Calculated properties

1. oxygen vacancy near the Al2O3/Al0.25Ga0.75N(0001) interface, interface 1, Al0.25Ga0.75N (0001) (Ga face)/amorphous Al2O3, d = 4.8 Å into the Al2O3, site bonded to 3 Al atoms: TASK (remark: one site in one model; the same calculation in HSE06 missed its lab check) thermodynamic charge-state transition energy (+1/0) from the valence band top of Al0.25Ga0.75N 2.29 eV
2. interstitial H near the interface of Si3N4 on the polar faces of Al0.25Ga0.75N, 5.0 Å into the amorphous Si3N4 from interface 1, the metal face, (0001), of Al0.25Ga0.75N against Si3N4, bonded to 1 N at charge +1, bonded to 1 Si at charge -1: r2SCAN meta-GGA (remark: one site in one model; one charge is only metastable; its depth differs with its charge; the same calculation in HSE06 missed its lab check) thermodynamic charge-state transition energy (+1/0) from the valence band top of Al0.25Ga0.75N 4.10 eV
3. threefold-coordinated N with a dangling bond (bonded to two Al and one Ga) near SiO2/Al0.25Ga0.75N interfaces on polar Al0.25Ga0.75N faces, depth 1.0 Å in the Al0.25Ga0.75N, N-polar (000-1) face against SiO2, interface 2: TASK (remark: one site in one model; the same calculation in HSE06 failed its lab check on Si and SiC) thermodynamic charge-state transition energy (0/-1) from the valence band top of Al0.25Ga0.75N 1.32 eV